monoclinic ordered CuInS0.5Se1.5 in #5; DFT (PBEsol) (remark: doubtful: it includes the strain energy of another functional's geometry); formation energy per atom: -0.4 eV atom⁻¹
tetragonal RuPd4AlI2 in #139, isolated sheet, N = 2 layers; PBE+D3(BJ); energy of cleavage: 0.5 J/m^2
orthorhombic Ga2AlSbAs2 in #44, (100)-oriented surface, 6.2 Å slab; PET-OMat-S (machine-learned potential); E_surf: 0.6 J/m^2
hexagonal Ta5NbN6 in #174, neutral nitrogen vacancy, 36 atoms per supercell, pure elements as reference; DFT (PBEsol); E_f: 3.7 eV
GeSi2N4 in P21/m, Ce substituting for Si (site 1 of 2), 1 in 8; DFT (PBEsol); substitutional energy: 2.9 eV
orthorhombic ordered In0.4Ga0.4Al0.2P in #44; TPSS (remark: doubtful: it includes the strain energy of another functional's geometry); formation energy per atom: -0.3 eV atom⁻¹
tetragonal RuNiSi4 in #123, (101)-oriented surface, 6.4 Å slab; DFT (PBEsol); avg. NN distance rNN: 2.312 Å; vertical distance between the film's topmost and bottommost nuclei: 4.488 Å; shortest interatomic distance: 2.256 Å
trigonal ordered SnS1.5Se0.5 in #156, neutral hydrogen in an interstitial position, 24 atoms per supercell, pure elements as reference; PET-MAD-S 1.6+D3(BJ) (machine-learned potential); E_f: 0.4 eV